CH2OH adsorbed on Si-terminated NiSi2(111) by rev-vdW-DF2 (remark: this method missed its lab check) -> formation energy (against CH4(g), H2O(g) and H2(g)) 0.82 eV
CH2NH2(ads) on RhAl(110) with Al/Rh termination by r2SCAN+rVV10//rev-vdW-DF2 (remark: the same calculation in rev-vdW-DF2 missed its lab check) -> formation energy (against CH4(g), NH3(g) and H2(g)) 0.69 eV
interstitial H atom in the vicinity of the a-Al2O3/a-InGaZnO4 interface, z = 0.1 Å into a-Al2O3 (z = 0 at interface 2), nearest bonded atoms 1 O at q = +1 and 1 Ga at q = -1, εF = ε_VBM of a-InGaZnO4, μ set by molecular H2 by r²SCAN (remark: one site in one model; its depth differs with its charge; not checked against measurements) -> formation energy (charge +1) -2.52 eV
fluorine interstitial in a-In2O3, site occupied as fluoride at defect charge -1, F shared by two In cations 2.11 and 2.28 Å away, electron chemical potential at the CBM, ½F2 reference state by r²SCAN (remark: a learned potential made the glass; not checked against measurements; one site in one model) -> formation energy (charge -1) -2.39 eV
SiH3SiHSiH3 adsorbed on the Si-terminated CoSi2(111) surface precovered with 16.1 Si atoms/nm², in-plane cell area 1.12 nm² by RPBE//rev-vdW-DF2 (remark: the same calculation in rev-vdW-DF2 missed its lab check on clean surfaces) -> formation energy (against SiH4(g) and H2(g)) -0.09 eV
interstitial O atom near the interface of a HfO2 layer on Si(001), 3.5 Å into the Si from interface 1, the upper (001) face of Si against HfO2, bonded to 2 Si at charge 0, Fermi level at the VBM of Si, against O2 molecules by HISS (remark: one site in one model; not converged with the cell's size; not checked against measurements) -> formation energy (charge 0) -3.29 eV
B2 adsorbed on Si-terminated TaSi2(10-12) by RPBE//rev-vdW-DF2 (remark: the same calculation in rev-vdW-DF2 missed its lab check) -> formation energy (against BH3(g) and H2(g)) -1.17 eV
O vacancy in the interfacial region of orthorhombic Hf0.5Zr0.5O2(100) on amorphous SiO2, 4.4 Å into the amorphous SiO2 from interface 1, at a site bonded to 2 Si, Fermi level at the VBM of orthorhombic Hf0.5Zr0.5O2, against O2 molecules by HSE (remark: one site in one model; not converged with the cell's size; not checked against measurements) -> formation energy (charge +2) -2.56 eV
cyclic C(CH3)CH2CH2CHCH adsorbed on the Ru(0001) surface by RPBE//rev-vdW-DF2 (remark: the same calculation in rev-vdW-DF2 missed its lab check) -> formation energy (against CH4(g) and H2(g)) 6.36 eV
O-vacancy defect near the interface of an amorphous HfO2 film on amorphous InGaZn4O7, site in the amorphous HfO2 film, 5.5 Å off interface 2, CN = 4 (Hf), electron chemical potential at the a-InGaZn4O7 VBM, with respect to O2 molecules by HSE (remark: one site in one model; a nearby site is lower; a lower state of another sort isn't counted; not converged with the cell's size; a lower structure may be missing; not checked against measurements) -> formation energy (charge +2) -1.84 eV
interstitial Cl in amorphous In-Zn oxide (In:Zn = 1:2), at a site where it rests at charge -1 as a chloride ion, with Cl bonded to Zn at 2.47 Å, Zn at 2.50 Å, Zn at 2.61 Å, In at 2.65 Å, Fermi level at the conduction band minimum, against ½Cl2 by HISS (remark: a learned potential made the glass; not checked against measurements; one site in one model) -> formation energy (charge -1) -1.65 eV
one excess H2O in molecular or dissociated (2 OH) form in a-InGaZnO (In/Ga/Zn = 1/1/4), at a site beside a void where it rests at charge 0 as two hydroxyls, with O bonded to Zn at 1.97 Å, Zn at 1.98 Å, Zn at 2.00 Å, and O bonded to Zn at 1.88 Å, Zn at 2.10 Å, Ga at 2.14 Å, Fermi level at the conduction band minimum, against water vapour by DD-PBE0 (remark: a learned potential made the glass; not checked against measurements, and a related check on crystals missed; without dispersion; one site in one model) -> formation energy (charge 0) -1.39 eV
AlF2(ads) on CoAl(110) with Al/Co termination by RPBE//rev-vdW-DF2 (remark: the same calculation in rev-vdW-DF2 missed its lab check) -> formation energy (against Al(s), HF(g) and H2(g)) -3.60 eV
substitutional F on the O site in amorphous In-Ga-O (In:Ga = 1:2), mean over 4 sites with 2 Ga around the defect's anion, Fermi level at the conduction band minimum, against ½F2 and ½O2 by HSE (remark: a learned potential made the glass; not checked against measurements; some sites trap no further electrons; some of its traps are shallow in r2SCAN, and may ionise in a larger cell) -> formation energy (charge -1) 1.19 eV
atomic H adsorbed on Al-terminated θ-CuAl2(001) precovered with 5.5 Cl per nm², in-plane cell area 1.46 nm² by RPBE//rev-vdW-DF2 (remark: the same calculation in rev-vdW-DF2 missed its lab check on clean surfaces) -> formation energy (against H2(g)) 0.12 eV, change in adsorption energy from the clean surface (positive if weaker) 0.15 eV
surface-bound Ni(CH3N(CH3)CH2CHN(CH3)CH3) on nickel (111) by RPBE//rev-vdW-DF2 (remark: the same calculation in rev-vdW-DF2 missed its lab check) -> formation energy (against Ni(s), CH4(g), NH3(g) and H2(g)) 8.06 eV
oxygen interstitial in a-Ga2O3, peroxide configuration when the defect charge is 0, one O coordinated to Ga at 1.92 and 2.08 Å, the other to Ga at 1.89 and 2.10 Å, Fermi energy at the conduction band edge, relative to ½O2 by DD-PBE0 (remark: a learned potential made the glass; not checked against measurements, and a related check on crystals missed; one site in one model) -> formation energy (charge 0) 1.33 eV
substitutional F on the O site in amorphous In-Ga-O (In:Ga = 1:1), O site with Ga–O = 1.83 Å and In–O = 2.09, 2.10 Å before defect formation, EF = E_CBM, chemical potentials from ½F2 and ½O2 by HSE (remark: a learned potential made the glass; not checked against measurements; one site in one model; the ion has left its site, so it's more like an interstitial near a neutral vacancy) -> formation energy (charge -1) 0.74 eV
H interstitial near the interface of noncrystalline SiO2 on noncrystalline InGaZnO4 (model 2), z = 4.0 Å into a-SiO2 (z = 0 at interface 2), nearest bonded atoms 1 O at q = +1 and 1 Si at q = -1, εF = ε_VBM of a-InGaZnO4, μ set by molecular H2 by r²SCAN (remark: one site in one model; its depth differs with its charge; not checked against measurements) -> formation energy (charge +1) -2.39 eV
Ti(CH3NCH2)(N(CH3)2) adsorbed on Si-terminated C49-TiSi2(021) (axes a < c < b) by rev-vdW-DF2 (remark: this method missed its lab check) -> formation energy (against Ti(s), CH4(g), NH3(g) and H2(g)) 1.29 eV
SiHF2 adspecies on the Si termination of tetragonal WSi2(112) by optB88-vdW//rev-vdW-DF2 (remark: the same calculation in rev-vdW-DF2 missed its lab check) -> formation energy (against HF(g), SiH4(g) and H2(g)) -3.40 eV
Ti(C2H4)I3* on γ-TiAl(110) with Al termination by RPBE//rev-vdW-DF2 (remark: the same calculation in rev-vdW-DF2 missed its lab check; some starts fell apart, so it may be short-lived) -> formation energy (against Ti(s), CH4(g), HI(g) and H2(g)) -1.96 eV
(CH3)3CNH on Mo(110) by r2SCAN+rVV10//rev-vdW-DF2 (remark: the same calculation in rev-vdW-DF2 missed its lab check) -> formation energy (against CH4(g), NH3(g) and H2(g)) 1.29 eV
one extra H2O molecule (intact or dissociated into two OH groups) in low-density a-InGaZnO4 (5.53 g/cm³), at a site beside a void where it rests at charge 0 as two hydroxyls, with O bonded to Zn at 1.92 Å, In at 2.13 Å, and O bonded to Zn at 1.89 Å, Zn at 1.93 Å, Fermi level at the conduction band minimum, against water vapour by HISS (remark: a learned potential made the glass; not checked against measurements, and a related check on crystals missed; without dispersion; one site in one model) -> formation energy (charge 0) -0.94 eV
CHCCHCHCHC on Pt(111) by rev-vdW-DF2 (remark: this method missed its lab check) -> formation energy (against CH4(g) and H2(g)) 6.03 eV
cyclo[CH2CH2CH2CHCHCH] adsorbed on Al-terminated Al3Ti(110) by optB88-vdW//rev-vdW-DF2 (remark: the same calculation in rev-vdW-DF2 missed its lab check) -> formation energy (against CH4(g) and H2(g)) 4.87 eV
F_O in amorphous In-Ga-Zn-O (In:Ga:Zn = 10:1:1), at an O site originally bonded to In at 2.08 Å, Zn at 2.09 Å, In at 2.11 Å, In at 2.52 Å, Fermi level at the conduction band minimum, against ½F2 and ½O2 by HSE (remark: a learned potential made the glass; not checked against measurements; one site in one model; may include the glass's own relaxation; the ion has left its site, so it's more like an interstitial near a neutral vacancy) -> formation energy (charge -1) 0.45 eV
surface-bound TiBr on (210)-oriented TiSi (silicon termination, axial lengths b < c < a) by optB88-vdW//rev-vdW-DF2 (remark: the same calculation in rev-vdW-DF2 missed its lab check) -> formation energy (against Ti(s), HBr(g) and H2(g)) -1.55 eV
CCH2CH2C on Ir(111) by optB88-vdW//rev-vdW-DF2 (remark: the same calculation in rev-vdW-DF2 missed its lab check) -> formation energy (against CH4(g) and H2(g)) 2.77 eV
CHCCHCHCCHO on W(110) by optB88-vdW//rev-vdW-DF2 (remark: the same calculation in rev-vdW-DF2 missed its lab check) -> formation energy (against CH4(g), H2O(g) and H2(g)) 3.38 eV
cyclic CH(O)CHCHCHCH adsorbed on the Rh(111) surface by r2SCAN+rVV10//rev-vdW-DF2 (remark: the same calculation in rev-vdW-DF2 missed its lab check; the slab's lower magnetic state isn't used) -> formation energy (against H2O(g), CH4(g) and H2(g)) 5.28 eV
substitutional N on the O site in amorphous In-Zn-O (In:Zn = 2:1), O site with O–In bonds of 2.04, 2.05 and 2.11 Å before defect formation, εF at the CBM, μ = ½E(N2) and ½E(O2) by r²SCAN (remark: a learned potential made the glass; not checked against measurements, and a related check on crystals missed; a single hole may be bound too weakly; one site in one model) -> formation energy (charge 0) 4.73 eV